We ran HSE06 on ordered IrIn0.5Ga0.5 (1 1 0) [P4/mmm, no. 123] (10.5 Å film) and found that its work function is 4.8 eV.

When Ba3Au2In7 [C2/m, no. 12] is calculated with PBEsol, the density of states within about 0.4 eV of the Fermi level is 0.476 states/eV per atom.

When a neutral N vacancy in Sr3FeN3 [P63/m] (28-atom cell) is calculated with r2SCAN, the mean outward shift of the defect site's first shell of neighbours is 0.077 Å and the largest shift of a host atom is 0.200 Å.

When Co2AlSi (1 1 0) [P4/mmm, no. 123] (11.4 Å film) is calculated with HSE06, the density of states within about 0.2 eV of the Fermi level is 0.272 states/eV per atom.

When HfTi2Ga2 [P4/mbm, no. 127] is calculated with r2SCAN+SOC, the density of states within about 0.2 eV of the Fermi level is 0.945 states/eV per atom.

We ran SCAN+rVV10 on Fr2NaInF6 [Fm-3m, no. 225] (remark: doubtful: it includes the strain energy of another functional's geometry) and found that its energy of formation is -3.0 eV per atom.

When I substituting for Se (site 3 of 4) in Mo3ReS4Se4 [P3m1] (1 in 12) is calculated with HSE06+D3(BJ), the density of states within about 0.4 eV of the Fermi level is 0.286 states/eV per atom.

We ran r2SCAN on ScNb2B4 (0 1 0) [Immm, no. 71] (8.4 Å film) and found that its surface energy is 3.9 J/m².

We ran vdW-DF2 on a neutral gold vacancy (V_Au) (site 2 of 2) in Au6AgSn [P-6m2, no. 187] (24-atom cell) (remark: doubtful) and found that its density of states within about 0.4 eV of the Fermi level is 0.278 states/eV per atom.

We ran PBEsol on Rb6Na2Au4Bi3Sb [Cm, no. 8] and found that its energy of formation is -0.4 eV per atom.

We ran r2SCAN on CaPt2AlSi (1 0 0) [P4/nmm, no. 129] (8.3 Å film) and found that its density of states within about 0.2 eV of the Fermi level is 0.447 states/eV per atom.

We ran HSEsol on a neutral Mn-on-La antisite in LaMnGe [P4/nmm] (24-atom cell) and found that its net spin moment of the cell is 34.36 μB and its largest spin moment on one atom is 4.205 μB.

When a (001)-oriented film of Sc2NiAl4Si2 (about 9 Å thick (on the ordered crystal's own axes), with Hf for the outermost Sc) is calculated with r2SCAN, the work function is 3.5 eV.

When W substituting for Ta in A15 Ta3Au [Pm-3n] (1 in 24) is calculated with HISS, the density of states within about 0.4 eV of the Fermi level is 0.785 states/eV per atom.

We ran PBEsol on Ca4PbO5 [I4, no. 79] and found that its mean electron mass is 0.86 electron masses.

We ran r2SCAN on the (100) surface of La2NTe [P4/nmm] (9.4 Å film) and found that its density of states within about 0.2 eV of the Fermi level is 0.668 states/eV per atom.

When a neutral gallium vacancy (V_Ga) (site 1 of 6) in InGa6P2As5 [Cm, no. 8] (28-atom cell) is calculated with LDA, the calculated widest gap near the Fermi level is 0.256 eV and the calculated gap between filled and empty levels is 0.000 eV.

When a cobalt dopant on a copper site (Co_Cu) (site 1 of 2) in PtNiCu2 [I-4m2, no. 119] (10% Co) is calculated with PBEsol (remark: doubtful: the average over energy may be far from the value at the Fermi level itself, and can even change the other way), the density of states within about 0.4 eV of the Fermi level is 1.063 states/eV per atom.

We ran optPBE-vdW on a neutral nickel vacancy (V_Ni) (next to 8 Co and 4 Ni) in Co4Ni3Ag [P2/m, no. 10] (32-atom cell) and found that its density of states within about 0.4 eV of the Fermi level is 1.227 states/eV per atom, its spin polarisation near the Fermi level is -71.60 %, its net spin moment of the cell is 33.36 μB and its largest spin moment on one atom is 1.742 μB.

We ran PBEsol on Ti2Ru3Ga (1 1 0) [P4/mmm, no. 123] (8.6 Å film) and found that its work function is 4.7 eV.

When RbNaCuSb [P21/m, no. 11] is calculated with r2SCAN, the volume is 29 Å³ per atom.

We ran PBEsol on Pd7CuAs2 [I4/mmm, no. 139] and found that its energy of formation is -0.3 eV per atom.

We ran optPBE-vdW on Rb2PdH2 (1 1 0) [I4/mmm, no. 139] (9.0 Å film) and found that its ionization potential is 3.4 eV.

When MnPdP (1 0 0) [P4/nmm, no. 129] (5.4 Å film) is calculated with PBEsol+DMFT, the calculated band gap is 0.0 eV.